First-principles data

c-HfO2 was studied in PBE+D3(BJ), where its structural energy difference relative to the P21/c form equals 74.32 meV per atom.